Within DFT-r2SCAN, orthorhombic KTlSeS (Ima2, orthorhombic) is found to have a total (electronic + ionic) dielectric constant of 11.4.
Within DFT-r2SCAN, monoclinic HfSn3O8 (Pm, monoclinic) is found to have a total (electronic + ionic) dielectric constant of 9.5.